1. MnPdGa2 (110) in P4/mmm, t_film = 7.9 Å: r²SCAN electron work function 4.68 eV
2. Hf2TiIrO8, slab cut parallel to the (010) plane, t_film ≈ 10 Å, surface ∥ parent {110}_tet: TM electron work function 5.55 eV
3. Ta3Mo2Rh, slab cut parallel to the (010) plane, ~13 Å thick ({110} of the parent cubic lattice), outermost Mo replaced by W: HSE electron work function 4.95 eV
4. CaTaN2 (10-10) in R-3m, t_film = 4.5 Å: TASK electron work function 2.30 eV